DFT results

When hcp Ru (11$\bar{2}$1)[1$\bar{1}$00] symmetric tilt grain boundary containing B (substituting for Ru 0.7 Å from the boundary plane, one solute atom per 0.84 nm²) is calculated with DFT-r2SCAN (remark: this method missed its lab check), the E$_{seg}$ vs. interstitial solute in bulk Ru (E$_{seg}$ < 0: segregation favored) is -0.06 eV.